- orthorhombic GeAsSe (Pnna, No. 52), +1.5% (001) biaxial strain: PET-MAD-S 1.6+D3(BJ) (machine-learned potential) total energy per atom referenced to zero strain 3.092 meV atom⁻¹, average in-plane normal stress (+ tensile, − compressive) 1.270 GPa
- Bi3SbSe2Te4 (R3m), -1.5% uniaxial strain along [1-100]: GFN1-xTB (tight binding) total energy per atom referenced to zero strain 0.906 meV atom⁻¹, uniaxial stress (tension positive) -0.670 GPa
- monoclinic ordered Sc₀.₂₅Ga₀.₂₅Al₀.₅N (Cm, No. 8), uniaxially strained by -2% along [001]: DFT (r2SCAN) total energy per atom referenced to zero strain 3.347 meV atom⁻¹, uniaxial stress (tension positive) -4.466 GPa
- AgSeO3 (P21/m), +4.5% biaxial strain in the (001) plane, other dimensions held: DFT (r2SCAN) total energy per atom referenced to zero strain 22.87 meV atom⁻¹, average in-plane normal stress (+ tensile, − compressive) 5.684 GPa
- BaS3 (Aea2), -2.4% uniaxial strain along [010]: DFT (LDA) total energy per atom referenced to zero strain 1.773 meV atom⁻¹, uniaxial stress (tension positive) -0.836 GPa
- hexagonal SrHOI (P6₃mc, No. 186), -2% (0001) biaxial strain: MACE-MPA-0 (machine-learned potential) total energy per atom referenced to zero strain 4.270 meV atom⁻¹, average in-plane normal stress (+ tensile, − compressive) -1.492 GPa
- monoclinic Ga₂SeTe₂ (Cc, No. 9), -1.5% (010) biaxial strain: DFT (r2SCAN) total energy per atom referenced to zero strain 2.645 meV atom⁻¹, average in-plane normal stress (+ tensile, − compressive) -0.955 GPa
- hexagonal CdSe, -1% (0001) biaxial strain: Stillinger-Weber (force field) total energy per atom referenced to zero strain 2.010 meV atom⁻¹, average in-plane normal stress (+ tensile, − compressive) -1.174 GPa